{"compound": "hexagonal copper trifluoride", "space_group": "P6322, no. 182", "system": "neutral interstitial oxygen atom, 24-atom cell", "method": "r²SCAN+D3(BJ)-ATM", "remark": "doubtful: the cells may be in different spin or electronic states, so their differences needn't come from the stated change", "net spin moment of the cell [μB]": 0.000}
{"compound": "orthorhombic CdZnHg2STe3", "space_group": "Amm2, no. 38", "method": "MACE-MPA-0 (machine-learned potential)", "volume [Å³ per atom]": 32}
{"compound": "Ti2NbCo", "system": "film with its surfaces parallel to the (110) planes, about 8 Å thick (on the ordered crystal's own axes), with Fe for the outermost Co", "method": "BEEF-vdW", "density of states within about 0.2 eV of the Fermi level [states/eV per atom]": 0.991}
{"compound": "monoclinic In5N2As3", "space_group": "Cm, no. 8", "method": "r2SCAN", "lattice constant a [Å]": 6.799, "lattice constant b [Å]": 20.43, "lattice constant c [Å]": 3.974}
{"compound": "Pd2In", "space_group": "C2/m", "system": "(110) surface, 7.4 Å film", "method": "BLYP", "work function [eV]": 3.9}
{"compound": "tetragonal Au2Ag", "space_group": "I4/mmm, no. 139", "system": "(001) surface, 6.1 Å film", "method": "EAM (force field)", "surface energy [J/m²]": 1.3}
{"compound": "hexagonal WCr2", "space_group": "P63/mmc, no. 194", "system": "(10-10) surface, 4.1 Å film", "method": "r²SCAN+rVV10", "work function [eV]": 4.7}
{"compound": "rhombohedral InGa3N2Sb2", "space_group": "R3m, no. 160", "method": "PBEsol", "formation energy [eV per atom]": 0.2}
{"compound": "hexagonal InGaS3", "space_group": "P61, no. 169", "system": "neutral sulfur vacancy (site 1 of 3), 30-atom cell, from the pure elements", "method": "PBEsol+D3(BJ)", "remark": "doubtful: it includes the strain energy of another functional's geometry", "formation energy [eV]": 2.8}
{"compound": "tetragonal SrHfO3", "space_group": "I4/mcm", "system": "Lu substituting for Sr, 1 in 6", "method": "HSE06", "computed widest gap near the Fermi level [eV]": 5.762, "computed gap between filled and empty levels [eV]": 0.000, "experiment": "undoped SrHfO3 (cubic perovskite, Pm-3m): band gap = 6.1 eV"}
{"compound": "Hf4CuZn", "space_group": "P4/mcc", "system": "neutral Hf-on-Cu antisite, 24-atom cell", "method": "r2SCAN", "density of states within about 0.4 eV of the Fermi level [states/eV per atom]": 0.931}
{"compound": "Y2N", "space_group": "R-3m", "system": "(11-20) surface, 8.7 Å film", "method": "r2SCAN", "mean distance to the nearest neighbour [Å]": 2.289, "distance between the film's outermost nuclei [Å]": 7.155, "shortest distance between two atoms [Å]": 2.194}